| Crystal | Case | Functional | Remark | Result |
|---|---|---|---|---|
| Si(100)-(2×1), with one Cl on each dimer atom | etch step (*Ge)2SiCl2 + HCl(g) → (*Ge)SiCl3 + *GeH (HCl breaking the Si-Ge back bond; once the site has reacted with 1 Cl2; Ge in place of two of the site's Si neighbours), 1.18 nm² cell | HSE06-D3(BJ)//r2SCAN+rVV10 with a ωB97M-V cluster correction | r2SCAN+rVV10 missed its lab check on barriers; a lower path may exist; includes the strain of a crowded layer | forward activation barrier starting from the adsorbed reactant 2.22 eV; transition state energy with respect to the separated reactants 2.05 eV; reverse barrier 2.14 eV; Ea,overall (largest rise from any state to a later one) 2.22 eV |
| non-crystalline SiO2 with an areal fluorine density of 4.1 atoms nm⁻² | reaction BuSH → SBu* + H* (by S-H scission, opening one of the surface's Si-O bonds; BuSH = butanethiol), in-plane cell area 1.45 nm² | optB88-vdW//r2SCAN+rVV10 | r2SCAN+rVV10 missed its lab check on barriers; an unconfirmed saddle; one patch of a glass that a learned potential made; the slab has a lower form | ETS − EIS, with the adsorbed state as initial state (IS) 1.74 eV; ETS relative to the separated reactants 0.88 eV |
| H:Si(001)-2×1 | reaction GeCl2(g) + H* → GeHCl2* (insertion in a surface bond) at a surface Ge atom next to Ge, A_cell = 2.36 nm² | RPBE//r2SCAN+rVV10 | not checked against measurements | E(TS) − E(adsorbed reactants) 1.00 eV; TS energy relative to isolated reactants 1.28 eV; reverse barrier 1.60 eV; overall ΔE‡ (greatest rise from any state to any that follows it) 1.28 eV |
| a-Si3N4 with 4.3 NH2/nm² and 4.3 NH/nm² | reaction AsH3 → AsH2* + H* (with the H going to the surface's N, opening one of the surface's Si-N bonds), in-plane cell area 1.16 nm² | rev-vdW-DF2//r2SCAN+rVV10 | r2SCAN+rVV10 missed its lab check on barriers; its edge-sharing tetrahedra may be unusually reactive; one patch of a glass that a learned potential made; the slab has a lower form | ETS − EIS, with the adsorbed state as initial state (IS) 1.03 eV; ETS relative to the separated reactants 0.70 eV |
| amorphous HfO2 film surface with an areal OH density of 6.7/nm² | reaction SnCl4 → SnCl3* + Cl*, in-plane cell area 1.19 nm² | rev-vdW-DF2//r2SCAN+rVV10 | r2SCAN+rVV10 missed its lab check on barriers; one patch of a glass that a learned potential made | ETS − EIS, with the adsorbed state as initial state (IS) 0.87 eV; ETS relative to the separated reactants -0.88 eV |